First-principles data

monoclinic CrPtS4 in P2/m
functional: rev-vdW-DF2
shortest distance from S to its first shell of neighbours: 2.360 Å
longest distance from S to its first shell of neighbours: 2.412 Å

Sc2MnS4Cl2 in I4/mmm, +1.5% shear strain between [110] and [001]
functional: DFT (PBE)
shortest distance from S to its first shell of neighbours: 2.290 Å

monoclinic HfS3 (hafnium trisulphide) in P21/m
functional: PBE+D3(BJ)
shortest distance from S to its first shell of neighbours: 2.087 Å
longest distance from S to its first shell of neighbours: 2.679 Å

HfSn3S7Se in Pm
functional: PBE+D3(BJ)
shortest distance from S to its first shell of neighbours: 2.503 Å
longest distance from S to its first shell of neighbours: 2.692 Å

P4S5 in P21/m
functional: r2SCAN+D3(BJ)
shortest distance from S to its first shell of neighbours: 2.101 Å
longest distance from S to its first shell of neighbours: 2.129 Å

trigonal ScGaS3 in P3m1
functional: PBE+D3(BJ)
remark: doubtful
shortest distance from S to its first shell of neighbours: 2.222 Å

Pb4SSeTe2 in C2/m
functional: DFT-LDA
shortest distance from S to its first shell of neighbours: 2.958 Å
longest distance from S to its first shell of neighbours: 2.963 Å

monoclinic W2MoS3Se3 in Cm
functional: PBE+D3(BJ)
shortest distance from S to its first shell of neighbours: 2.404 Å
longest distance from S to its first shell of neighbours: 2.418 Å

monoclinic WReS2Se2 in Pm
functional: PBE+D3(BJ)
shortest distance from S to its first shell of neighbours: 2.363 Å
longest distance from S to its first shell of neighbours: 2.443 Å

Ti3SeS2 in Cm
functional: DFT (PBEsol)
shortest distance from S to its first shell of neighbours: 2.423 Å
longest distance from S to its first shell of neighbours: 2.506 Å

monoclinic ordered PdTe0.5Se0.5S in P21
functional: rVV10
shortest distance from S to its first shell of neighbours: 2.314 Å
longest distance from S to its first shell of neighbours: 2.465 Å

monoclinic TaVS5 in Pm
functional: DFT (PBEsol)
shortest distance from S to its first shell of neighbours: 2.208 Å
longest distance from S to its first shell of neighbours: 2.386 Å

Sn2S3Te in C2
functional: DFT (r2SCAN)
shortest distance from S to its first shell of neighbours: 2.419 Å
longest distance from S to its first shell of neighbours: 2.426 Å

monoclinic ordered Bi2S0.5Se0.5Te2 in C2/m
functional: PBE+D3(BJ)
shortest distance from S to its first shell of neighbours: 3.012 Å
longest distance from S to its first shell of neighbours: 3.021 Å

monoclinic CuCrOS in Pm, shear strain of +2.4% between the [010] and [100] directions
functional: DFT (PBEsol)
remark: doubtful: the cell may not be fully relaxed
shortest distance from S to its first shell of neighbours: 2.278 Å
longest distance from S to its first shell of neighbours: 2.685 Å

Mo2SSe2Te in Pm
functional: r2SCAN+D3(BJ)
shortest distance from S to its first shell of neighbours: 2.417 Å
longest distance from S to its first shell of neighbours: 2.429 Å

W3S5Se in Cm
functional: PBE+D3(BJ)
shortest distance from S to its first shell of neighbours: 2.405 Å
longest distance from S to its first shell of neighbours: 2.412 Å

monoclinic Pb6S3Se2Te in P2/m
functional: DFT (PBEsol)
shortest distance from S to its first shell of neighbours: 3.017 Å
longest distance from S to its first shell of neighbours: 3.055 Å

LiFeS2O8 in C2/m
functional: DFT (PBEsol)
shortest distance from S to its first shell of neighbours: 1.446 Å
longest distance from S to its first shell of neighbours: 1.507 Å

monoclinic Cd2ZnS3 in C2
functional: DFT (PBEsol)
shortest distance from S to its first shell of neighbours: 2.330 Å
longest distance from S to its first shell of neighbours: 2.524 Å

laffittite (AgHgAsS3)
functional: DFT (r2SCAN)
shortest distance from S to its first shell of neighbours: 2.262 Å
longest distance from S to its first shell of neighbours: 2.950 Å

monoclinic ordered W0.75Mo0.25S0.75Se1.25 in Cm
functional: PBE+D3(BJ)
shortest distance from S to its first shell of neighbours: 2.406 Å
longest distance from S to its first shell of neighbours: 2.418 Å

GeSb2STe3, freestanding sheet, uniaxial ΔL/L_0 = -3% along the in-plane direction orthogonal to a shortest lattice vector
functional: DFT (r2SCAN)
remark: doubtful
shortest distance from S to its first shell of neighbours: 2.571 Å
longest distance from S to its first shell of neighbours: 2.757 Å

BiSb3S6, freestanding sheet, biaxially strained in plane by +0.8%
functional: DFT-LDA
remark: doubtful
shortest distance from S to its first shell of neighbours: 2.527 Å